Simulation summary

* O vacancy with added S near the amorphous Al₂O₃/amorphous In₃GaZn₂O₈ interface, 0.4 Å into the amorphous In3GaZn2O8 from interface 1: HSE06 (remark: one site in one model; the passivant doesn't stay bonded at the defect; its depth differs with its charge; this method missed its lab check) isotropic S-33 hyperfine coupling constant of the atom with the largest spin density, charge state +5 32.3 MHz